Simulation summary

Formula & Case & Theory & Remark & Initial mean ICOHP of intact Ga–As backbonds, surface Ga later bonded to 1 added F [eV] & Mean ICOHP of the intact Ga–As back bonds after modification, for surface Ga bonded to 1 added F [eV] \\
\hline
F adsorbed on clean GaAs(110), coverage 3.0 nm⁻² & 1.35 nm² cell & r2SCAN+rVV10 & a rebuilt layer, which a real surface needn't reach; from a provisional projection & -5.17 & -5.16 \\